Calculated properties

## cubic perovskite MnKF3 (space group #221)
TPSS results
remark: doubtful: it includes the strain energy of another functional's geometry
formation energy from the elements: -2.57 eV/atom